Calculated properties

V₆Mo₃ZnSn₂ (Immm, #71), same cell size and shape as V₆Mo₃Al₂Zn
functional: MACE-MPA-0 (machine-learned potential)
remark: without LO-TO splitting
highest zone-center phonon: 294 cm⁻¹

VIrNi (P6₃/mmc, #194)
functional: r2SCAN meta-GGA
remark: without LO-TO splitting
highest zone-center phonon: 283 cm⁻¹

Mn (R3̄m, #166)
functional: r2SCAN meta-GGA
remark: without LO-TO splitting
highest zone-center phonon: 287 cm⁻¹

NbCrN (P4/nmm), +1% uniaxial strain along [001]
functional: HSE06 hybrid DFT
remark: without LO-TO splitting
highest zone-center phonon: 597 cm⁻¹